Simulation summary

compound  functional  atomic volume [Å^3/atom]
L12 yttrium trialuminide  r2SCAN  19.1